Within ωB97M-V//ωB97X-D3(BJ), gaseous Nb(SiMe3)Cl4 (name: tetrachloro(trimethylsilyl)niobium) is found to have a change in the cation's energy on relaxing from the neutral's geometry (the cation is rearranged) of -2.24 eV and a change in the anion's energy on relaxing from the neutral's geometry of -0.48 eV.

gaseous Hf(NHMe)(NMe2)3 (name: tris(dimethylamido)(methylamido)hafnium) was studied in ωB97M-V//ωB97X-D3(BJ), where its change in the cation's energy on relaxing from the neutral's geometry equals -0.61 eV.